- amorphous SiO₂ surface bearing 4.1 OH groups per nm², reaction [C2F3O2]* + Mo(CO)6 → [C2F3O2]Mo(CO)5* + CO at a full inhibitor layer of CF3COOH (bound by CF3COOH + OH* → C2O2F3* + H2O; 3.4 per nm²), 1.45 nm² cell, gas at 10 Pa: transition-state theory on ωB97M-V//r2SCAN+rVV10 (remark: not checked against measurements; one patch of a glass that a learned potential made; the slab has a lower form; with estimated vibrations) Arrhenius activation energy of the gaseous product's desorption step, 250 °C 0.05 eV, log10(k_des/s⁻¹) of the gaseous product at 250 °C 13.0